{"formula": "CaSnTi2O6", "sg": "Pmm2", "xc": "GGA-PBE", "remark": "doubtful", "directional harmonic mean hole mass ⟨1/mh*⟩⁻¹ [m_e]": 1.371}
{"formula": "Sn4S5Se3", "sg": "Cm", "case": "-1.5% equibiaxial strain in (001), other strain components zero", "xc": "GGA-PBEsol", "remark": "doubtful", "directional harmonic mean hole mass ⟨1/mh*⟩⁻¹ [m_e]": 0.536}
{"formula": "CaZn2P2", "sg": "P-3m1", "case": "-2% isotropic strain within the (0001) plane", "xc": "SCAN", "directional harmonic mean hole mass ⟨1/mh*⟩⁻¹ [m_e]": 0.242, "E_strained − E_unstrained [meV atom⁻¹]": 9.610, "mean in-plane stress σ∥ (positive = tensile) [GPa]": -4.109}
{"formula": "Pb2HfSnO6", "sg": "P4/mmm", "case": "at 20 GPa", "xc": "r²SCAN", "directional harmonic mean hole mass ⟨1/mh*⟩⁻¹ [m_e]": 0.478}
{"formula": "Al5PAs4", "sg": "R3m", "case": "+1% equibiaxial strain in (0001), other strain components zero", "xc": "vdW-DF-cx", "directional harmonic mean hole mass ⟨1/mh*⟩⁻¹ [m_e]": 0.253, "E_strained − E_unstrained [meV atom⁻¹]": 2.584, "mean in-plane stress σ∥ (positive = tensile) [GPa]": 1.754}
{"formula": "Sn2SSe3", "sg": "P2/m", "case": "+1.2% biaxial strain in the (001) plane", "xc": "PBE+D3(BJ)", "directional harmonic mean hole mass ⟨1/mh*⟩⁻¹ [m_e]": 0.557, "E_strained − E_unstrained [meV atom⁻¹]": 2.569, "mean in-plane stress σ∥ (positive = tensile) [GPa]": 1.354}
{"formula": "SnGeSe4", "case": "sheet, both in-plane lattice constants changed by +1.2%", "xc": "GGA-PBEsol", "remark": "doubtful: the gap is so narrow that the bands may be inverted", "directional harmonic mean hole mass ⟨1/mh*⟩⁻¹ [m_e]": 0.359}
{"formula": "ScAl3O6", "sg": "R-3", "xc": "r²SCAN", "remark": "doubtful", "directional harmonic mean hole mass ⟨1/mh*⟩⁻¹ [m_e]": 1.364}
{"formula": "AlGaAs2", "sg": "P3m1", "xc": "LDA", "directional harmonic mean hole mass ⟨1/mh*⟩⁻¹ [m_e]": 0.163}
{"formula": "GeSiO4", "sg": "C2", "case": "+1.5% uniaxial deformation along [001]", "xc": "GGA-PBEsol", "remark": "doubtful", "directional harmonic mean hole mass ⟨1/mh*⟩⁻¹ [m_e]": 3.355}
{"formula": "Mg2GeSiO6", "sg": "Cc", "xc": "GGA-PBEsol", "directional harmonic mean hole mass ⟨1/mh*⟩⁻¹ [m_e]": 3.698}
{"formula": "yttrium trichloride", "sg": "P6_3/m", "case": "at 2 GPa", "xc": "rSCAN", "remark": "doubtful", "directional harmonic mean hole mass ⟨1/mh*⟩⁻¹ [m_e]": 2.036}
{"formula": "YScGa2N4", "sg": "R-3m", "xc": "GGA-PBEsol", "directional harmonic mean hole mass ⟨1/mh*⟩⁻¹ [m_e]": 0.667, "GH [GPa]": 73.42, "Young's modulus (Voigt–Reuss–Hill average) [GPa]": 196.4, "elastic stiffness constant C11 [GPa]": 364.7, "elastic stiffness constant C12 [GPa]": 143.3}
{"formula": "thortveitite-type Mg2As2O7", "sg": "C2/m", "case": "-1% uniaxial strain along [100]", "xc": "GGA-PBE", "directional harmonic mean hole mass ⟨1/mh*⟩⁻¹ [m_e]": 1.399, "E_strained − E_unstrained [meV atom⁻¹]": 0.428, "σ (uniaxial, tension positive) [GPa]": -0.923}
{"formula": "InGaAl2O6", "sg": "Cm", "case": "-3% uniaxial deformation along [100]", "xc": "GGA-PBE", "remark": "doubtful", "directional harmonic mean hole mass ⟨1/mh*⟩⁻¹ [m_e]": 0.924}
{"formula": "Zn3InGaO6", "sg": "R3m", "xc": "WC", "directional harmonic mean hole mass ⟨1/mh*⟩⁻¹ [m_e]": 0.949}
{"formula": "MgPbSe2", "sg": "R3m", "xc": "LDA", "directional harmonic mean hole mass ⟨1/mh*⟩⁻¹ [m_e]": 0.593}
{"formula": "H4ScNF4", "sg": "I4/mcm", "case": "at 4 GPa", "xc": "LDA", "remark": "doubtful", "directional harmonic mean hole mass ⟨1/mh*⟩⁻¹ [m_e]": 1.422}
{"formula": "SnGeSi2O8", "sg": "Pm", "case": "+2.4% uniaxial deformation along [001]", "xc": "r²SCAN", "directional harmonic mean hole mass ⟨1/mh*⟩⁻¹ [m_e]": 1.505, "E_strained − E_unstrained [meV atom⁻¹]": 3.880, "σ (uniaxial, tension positive) [GPa]": 5.893}
{"formula": "ScYN2", "sg": "P3m1", "case": "in the ScInN2 lattice", "xc": "GGA-PBE", "remark": "doubtful", "directional harmonic mean hole mass ⟨1/mh*⟩⁻¹ [m_e]": 2.362}
{"formula": "cubic GeTiO3", "xc": "GGA-PBE", "remark": "doubtful", "directional harmonic mean hole mass ⟨1/mh*⟩⁻¹ [m_e]": 1.747}
{"formula": "aurous bromide", "sg": "I4_1/amd", "case": "at 4 GPa", "xc": "r²SCAN", "directional harmonic mean hole mass ⟨1/mh*⟩⁻¹ [m_e]": 0.364}
{"formula": "Sc2InAlO6", "sg": "R3", "xc": "r²SCAN", "directional harmonic mean hole mass ⟨1/mh*⟩⁻¹ [m_e]": 1.671}
{"formula": "BiAlO3", "sg": "R3m", "case": "at 5 GPa", "xc": "GGA-PBEsol", "directional harmonic mean hole mass ⟨1/mh*⟩⁻¹ [m_e]": 1.387}